With r2SCAN meta-GGA, we obtain for Ti5Sn4 intermetallic (No. 193) a Ti 3d projected DOS at the Fermi level (states/eV per Ti atom) of 0.73, a Sn 5s projected DOS at the Fermi level (states/eV per Sn atom) of 0.008 and a Sn 5p projected DOS at the Fermi level (states/eV per Sn atom) of 0.098.
With r2SCAN meta-GGA, we obtain for the chromium manganese arsenide CrMnAs2 (No. 58) an on-site magnetic moment m_Cr of 3.03 μ_B, an on-site magnetic moment m_Mn of 3.74 μ_B and an on-site magnetic moment m_As of -0.19 μ_B.
With r2SCAN meta-GGA, we obtain for the hafnium manganese aluminum germanide Hf3MnAl3Ge2 (No. 189) a distance between the nearest manganese and aluminum atoms of 2.50 angstrom, a distance between the nearest aluminum and germanium atoms of 2.60 angstrom and a distance between the nearest hafnium and manganese atoms of 2.63 angstrom.
With r2SCAN meta-GGA, we obtain for enargite-type Cu3SbS4 an average QTAIM charge of Cu of 0.56 e, an average QTAIM charge of Sb of 1.45 e and an average QTAIM charge of S of -0.78 e.